Formula; Space group; Case; Method; Result; expt.
trigonal NbTi2SSe5; P3m1; ε_biax = +1% in the (0001) plane; vdW-DF; calculated bandgap energy 0.00 eV; -
trigonal PbGe14Si; P3m1; at 1 GPa; r2SCAN+rVV10; density of states within about 0.4 eV of the Fermi energy 0.100 states/eV per atom; -
rhombohedral Ca2Co3Zn; R-3m; -; PBEsol+SOC; "density of states within about 0.2 eV of the Fermi energy 0.764 states/eV per atom; max. atomic spin moment ms 1.218 Bohr magnetons; largest absolute orbital contribution to an atom's magnetic moment 0.082 Bohr magnetons"; -
tetragonal MgAg2ZrSe4; I-4; ε_biax = +1.2% in the (001) plane; HSE06; strain component in the direction normal to (001) -1.801 %; -
rhombohedral In4C3; R-3m; -; HSE12; calculated bandgap energy 0.00 eV; -
tetragonal ditungsten boride; I4/mcm; at 3 GPa; r2SCAN-L; density of states within about 0.2 eV of the Fermi energy 0.560 states/eV per atom; -
InNaO; Pmmm; at 2.5 GPa; r²SCAN; density of states within about 0.4 eV of the Fermi energy 0.201 states/eV per atom; -
chalcopyrite silver gallium sulfide; -; -; r²SCAN; "density 4.670 g/cm3; avg. NN distance rNN 2.353 Å; a-axis lattice constant 5.749 Å; lattice parameter c 10.40 Å; avg. NN distance at the S site (4 neighbors) 2.420 Å"; density 4.7 g/cm³ (chalcopyrite, 298 K), a = 5.75 Å (chalcopyrite, 300 K)